Calculated properties

Compound & Space group & System & lab value & Theory & Result \\
\hline
Nb$_{3}$Si$_{8}$Tc & C222 & spin-orbit: if heavy & - & r²SCAN & 300 K resistivity of 8-nm-wide square nanowires from r2SCAN, corrected for spin-orbit interaction where applicable 166.8 μΩ·cm \\
Sr3Mn2O7 & I4/mmm & double counting: following, kelvin: 600 & - & r²SCAN+DMFT at 600 K & magnetic-ion contribution to the states at the poorer edge of the DMFT gap (0 if there is no gap or a wide band sets it) 60 % \\
Sb$_{2}$SeSr$_{4}$ & I$\bar{4}$2d & - & - & r²SCAN+rVV10 & formation energy per atom -1.57 eV atom⁻¹ \\
FeHO$_{2}$(01$\bar{1}$5) & R3m & - & FeHO2 (lepidocrocite (γ), Cmcm): mean surface energy 0.62 J/m² (surface enthalpy, unhydrated surface) & r²SCAN+rVV10 & surface energy per unit area 0.89 J m⁻² \\